LDA on rescaled PBEsol geometries run on Ir (space group Fm-3m), B step (close-packed, with a triangular microfacet) on the (111) surface, unreconstructed, one layer high, from the vicinal (331) surface with terraces 5.5 Å wide (remark: such dipoles came out smaller than the few measured ones) finished: step dipole moment per repeat unit (positive when it reduces the work function) = 0.178 D
RPBE//r2SCAN+rVV10 run on fluorinated α-Al2O3(0001), with 15.3 F per nm², reaction AlI* + 2 F* → Al vacancy + AlF2I(g) at a top Al atom (originally bonded to 3 O and 3 F), 1.37 nm² cell (remark: not checked against measurements) finished: energy cost of releasing the etch product from the surface into the gas phase = 0.63 eV
HSE06 run on GaN (gallium nitride), Sc_Ga-V_N, total spin moment of 0 μB in the +1 charge state and 1 μB in the 0 charge state finished: (0/+) thermodynamic transition level above the valence band edge = 2.68 eV, (0/+) thermodynamic transition level below the conduction band edge = 0.53 eV
r2SCAN run on V_O defect in amorphous In-Ga oxide, In/Ga = 2/1, site-averaged, EF at the CBM, relative to ½O₂ (remark: a learned potential made the glass; not checked against measurements; some of its traps are shallow in r2SCAN, and may ionise in a larger cell) finished: formation energy of the defect in the 0 charge state = 3.71 eV